Computed values

Calculations on interstitial Ta in BN (space group F-43m) with HSE06 hybrid DFT (remark: the guest may have taken a host atom's site) yield a nearest-neighbour distance dNN of Ta (neighbour: N), charge +5 of 1.82 Å, a nearest-neighbour distance dNN of Ta (neighbour: N), charge +4 of 1.83 Å and a nearest-neighbour distance dNN of Ta (neighbour: N), charge +1 of 1.84 Å. Calculations on the Ta interstitial in ordered Ga₀.₁₂₅Al₀.₈₇₅N (space group Cm, no. 8) (ordered phase of the alloy) with HSE06 hybrid DFT yield a nearest-neighbour distance dNN of Ta (neighbour: N), charge +5 of 1.96 Å, a nearest-neighbour distance dNN of Ta (neighbour: N), charge +3 of 2.07 Å, a nearest-neighbour distance dNN of Ta (neighbour: N), charge +2 of 2.18 Å, a nearest-neighbour distance dNN of Ta (neighbour: N), charge +1 of 2.19 Å, a nearest-neighbour distance dNN of Ta (neighbour: N), charge 0 of 2.02 Å and a nearest-neighbour distance dNN of Ta (neighbour: N), charge -1 of 2.06 Å. Calculations on the Ta interstitial in ordered Sc₀.₁₂₅Al₀.₈₇₅N (space group Cm, no. 8) (ordered phase of the alloy) with DD-RSH-CAM yield a nearest-neighbour distance dNN of Ta (neighbour: N), charge -2 of 2.13 Å. Calculations on the Ta interstitial in indium nitride (InN) with HSE06 hybrid DFT (remark: the guest may have taken a host atom's site) yield a nearest-neighbour distance dNN of Ta (neighbour: N), charge +5 of 1.95 Å.